First-principles data

1. Ag<sub>2</sub>Cu<sub>4</sub>Ni (No. 160), (11-20) facet, 4.0 Å slab: HSE E<sub>vac</sub> − E<sub>F</sub> 4.24 eV
2. Br<sub>3</sub>GeIn (No. 148): MACE-MPA-0 (machine-learned potential) (remark: doubtful: it relaxed to a cell whose proportions differ from the given one's by over 8%) atomic volume 42.5 A^3/atom